Simulation summary

r2SCAN with HSE06 band edges gives tungsten substituting for beryllium in wurtzite BeO (best-case growth conditions for incorporation, μ_W = 0 eV and μ_Be = -2.8 eV with the elemental standard states as zero) (remark: not checked against measurements) a formation energy (charge +1, Fermi level at VBM) of 2.91 eV, a formation energy (charge 0, Fermi level at VBM) of 8.69 eV, a formation energy (charge -1, Fermi level at VBM) of 15.83 eV, a formation energy (charge -2, Fermi level at VBM) of 23.70 eV and a formation energy with the Fermi level at midgap of 7.69 eV.